DFT results

| Formula | Case | Functional | Remark | ΔE_a,app (covered − clean), with gas-phase reference states [eV] |
|---|---|---|---|---|
| reaction Rh(EtCp)(chd)* → Rh(chd)* + (EtCp)* on Rh(211) precovered with 7.9 NH per nm² | 1.78 nm² cell, chd: 1,3-cyclohexadiene | optB88-vdW//rev-vdW-DF2 | the same calculation in rev-vdW-DF2 missed its lab check on clean surfaces' barriers; only an estimate, as no saddle converged; it binds differently on the clean surface; the clean surface's value is doubtful | 3.77 |
| reaction Ru(Me-amd)2(CO)2* → Ru(Me-amd)(CO)2* + Me-amd* on Ru(0001) precovered with 4.4 C2H5 per nm² | 1.59 nm² cell, Me-amd: N,N'-dimethylacetamidinate | RPBE//rev-vdW-DF2 | the layer rearranges into a higher form than its reference, and a lower one may exist; the search may have missed a lower arrangement of the layer; the clean surface was searched harder than the layer; DFT didn't follow the whole path; it binds differently on the clean surface | 3.96 |
| reaction MoHCp(CO)3* → MoCp(CO)3* + H* on Mo(110) precovered with 1.7 (Cp) per nm² | supercell area of 1.75 nm² | RPBE//rev-vdW-DF2 | the clean surface's value is doubtful | 0.12 |
| hydrogen loss from adsorbed CH₃CH₂I (CH₃CH₂I* → CH₃CHI* + H*) on the Ir(111) slab carrying 1.9 preadsorbed C5H4Me groups per nm² | supercell area of 1.61 nm² | rev-vdW-DF2 | this method missed its lab check on clean surfaces' barriers; the barrier may be too high, as the path starts above the reactants' lowest state; the clean surface's cell may differ in width | 0.46 |